First-principles data

With r²SCAN, we obtain for MnAl2Se3S (P1) an Al–S nearest-neighbor distance of 2.27 Å, an Al–Se nearest-neighbor distance of 2.39 Å and a Mn–S nearest-neighbor distance of 2.43 Å.
With r²SCAN, we obtain for orthorhombic Zn5Cu2Sr (Immm) a resistivity–mean free path product along the worst axis of 13.4 ×10⁻¹⁶ Ω m².
Calculations on tetragonal Sr4GeSe5 (I4) with r2SCAN+rVV10 yield a mean Bader charge on strontium atoms of 1.50 e, a mean Bader charge on germanium atoms of 0.75 e and a mean Bader charge on selenium atoms of -1.35 e.
With r2SCAN+U, we obtain for trigonal MoPaCeO6 (P-31c) a Ce-projected spin moment magnitude from a calculation with spin-orbit coupling of 0.24 Bohr magnetons, a Mo-projected spin moment magnitude from a calculation with spin-orbit coupling of 1.63 Bohr magnetons and a total spin magnetic moment with spin-orbit coupling of 2.99 μB per formula unit.
Calculations on tetragonal CaSr4S5 (I4/mmm) with r2SCAN+rVV10 yield an ab-plane effective electron mass of 0.41 m_e and an electron effective mass along [001] of 0.46 m_e.
Calculations on Ni5Al3Ge2 (Cmcm) with r²SCAN yield a resistivity–mean free path product along the worst axis of 28.4 ×10⁻¹⁶ Ω m².
Calculations on monoclinic Rh2Ca2Sr3 (C2/m) with r²SCAN yield a ΔE_f of -0.21 eV per atom.
Calculations on HfRhPt2 (P4/mmm) with r²SCAN yield a cell volume per atom of 15.7 Å^3/atom.
With r²SCAN, we obtain for orthorhombic Co2Mg3Sc2 (Cmmm) a density of states at the Fermi level of 0.41 per eV per atom.
Calculations on orthorhombic W2V3O12 (Pbcn) with r2SCAN+U yield a magnetisation μ_0M of 0.13 T and a DOS spin polarization at E_F of 100 %.
Calculations on tetragonal Ga2AgMgCa (I-4m2) with r²SCAN yield a ratio of absorption cross-section to particle volume for a small sphere suspended in water at wavelengths of 400 to 700 nm of 26 μm²/μm³ and a ratio of absorption cross-section to particle volume for a small sphere suspended in water at wavelengths of 700 to 1350 nm of 6.4 μm²/μm³.
Calculations on rhombohedral TiLaO3 (R-3c) with r2SCAN+U yield an elastic constant C11 of 316 GPa, an elastic constant C12 of 153 GPa, an elastic constant C13 of 106 GPa, an elastic constant C33 of 262 GPa, an elastic constant C44 of 49.1 GPa and an elastic constant C14 of 1.1 GPa.